Calculations on an O atom (bonded to 3 Ga at 1.84 to 1.97 Å) in a-InGaZnO₄ (low density, 5.53 g/cc) (quenched sample no. 3, free of defects) with DFT (r2SCAN) (remark: such values missed their lab check; a learned potential made the glass) yield a ¹⁷O quadrupole coupling C_Q (eQV_zz/h) of 4.41 MHz and a η_Q of 0.63.